First-principles data

Compound  Case  Functional  Remark  Mean Pt-N bond length between added atoms and the substrate [Å]  Mean Pt-Ti bond length between added atoms and the substrate [Å]  Mean Si-N bond length between added atoms and the substrate [Å]  Mean Si-Ti bond length between added atoms and the substrate [Å]
I4/mmm Pt2Si(112) under a thin melt-quenched TiN layer  film areal density 44×10¹⁴ cm⁻², averaged over 2 structural models, A = 137 Å²  DFT-r2SCAN  a learned potential made the layer  2.15  2.80  1.85  2.84